{"compound": "amorphous GaZnO_x (Ga/Zn = 5/1)", "system": "Ga atom (with a share of the trapped electrons; neighbours O at 1.83, 1.93 and 1.94 Å; nearest metal Ga at 2.58 Å; 1.51 Å from the defect) at an O vacancy (charge 0; the missing O was bonded to 3 Ga; nearest metals Ga at 1.4 Å, Ga at 1.5 Å, Ga at 2.1 Å, Ga at 3.2 Å and Ga at 3.3 Å)", "method": "r2SCAN", "remark": "a learned potential made the glass", "change in atomic-sphere s occupancy Δns (same atom, with the defect minus without)": 0.08}